Calculated properties

the reaction Ni(iPr-amd)* → Ni* + iPr-amd* on Al-terminated NiAl(100) (iPr-amd: N,N'-diisopropylacetamidinate) was studied in RPBE//rev-vdW-DF2 (remark: no saddle was found on the path), where its energy of the proposed path's top above the adsorbed reactant equals 0.72 eV.